Computed values

r2SCAN+rVV10 run on C2H3CuN4 (No. 14) finished: electron effective mass along [100] = 0.92 m₀, me*[010] = 1.5 m₀, out-of-plane (⊥ ab) electron effective mass m* = 5.2 m₀
r2SCAN shifted to the HSE06 gap run on CaHf7O15 (P-1) finished: real part of the refractive index at 589 nm with the electric field 30° off the b axis = 2.05, index of refraction at 589 nm along a principal axis tilted 31° from a = 2.09, refractive index n for 589 nm light polarised normal to (001) = 2.10
r2SCAN meta-GGA run on Ga5Au3Ca2 (No. 72) finished: optical absorption per unit volume of a small spherical particle in water between 400 and 700 nm = 22 μm²/μm³, optical absorption per unit volume of a small spherical particle in water between 700 and 1350 nm = 4.5 μm²/μm³
r2SCAN meta-GGA run on Ni5Si2 (No. 15) finished: V/N = 10.9 Å3/atom
r2SCAN meta-GGA run on RuPd2Pt (P4mm) finished: single-crystal elastic constant C11 = 386 GPa, single-crystal elastic constant C12 = 144 GPa, single-crystal elastic constant C13 = 186 GPa, single-crystal elastic constant C33 = 313 GPa, single-crystal elastic constant C44 = 111 GPa, single-crystal elastic constant C66 = 86.8 GPa
r2SCAN meta-GGA run on GaVMn2 (No. 123) finished: Mn-site Vzz = -1.76 ×10²¹ V/m², manganese electric field gradient (EFG) asymmetry parameter = 0.26, magnitude of the Mn quadrupole coupling constant = 14.0 MHz, highest nuclear quadrupole resonance frequency of manganese = 4.15 MHz, V-site Vzz = -0.74 ×10²¹ V/m², vanadium electric field gradient (EFG) asymmetry parameter = 0.00
r2SCAN meta-GGA run on Sn6RhLa2 (No. 38) finished: V/N = 27.4 Å3/atom
r2SCAN meta-GGA run on Pd6Ag2BAs (R-3) finished: closest Pd–B contact distance = 2.07 Å, closest Pd–As contact distance = 2.48 Å, closest Ag–As contact distance = 2.67 Å